Computed values

We ran DFT (r2SCAN) on Ge grain-boundary diffusion in fcc Cu along the Σ5 (310)[001] symmetric tilt boundary (remark: this method missed its lab check) and found that its Q ∥ [001] (incl. any defect formation) is 0.83 eV, its Q ∥ [13̄0] (incl. any defect formation) is 1.24 eV, its minimum activation energy over directions, referenced to bulk diffusion is -0.92 eV and its difference between grain-boundary and bulk activation energies plus segregation energy (lowest-barrier direction) is -1.31 eV.